When the reaction AlH(N(CH3)3)* → Al(N(CH3)3)* + H* on Al/Cu-terminated θ-CuAl2(101) is calculated with rev-vdW-DF2, the r(Al···H) of the scissile bond in the transition structure is 2.13 Å, the magnitude of the TS imaginary frequency with the slab atoms held fixed is 32 1/cm, the Bader charge on the adsorbate in the transition state (net) is 0.19 e and the ZPE correction to the forward barrier is -0.06 eV.
When the reaction AlH(CH$_{3}$)$_{2}$* → Al(CH$_{3}$)$_{2}$* + H* on Al-terminated RuAl(100) precovered with 2.5 (EtCp) per nm² (simulation cell of 1.61 nm² in the surface plane) is calculated with rev-vdW-DF2 (remark: the layer rearranges into a higher form than its reference, and a lower one may exist; the search may have missed a lower arrangement of the layer), the r(Al···H) of the scissile bond in the transition structure is 4.06 Å, the magnitude of the TS imaginary frequency with the slab atoms held fixed is 759 1/cm, the Bader charge on the adsorbate in the transition state (net) is -0.15 e and the ZPE correction to the forward barrier is -0.08 eV.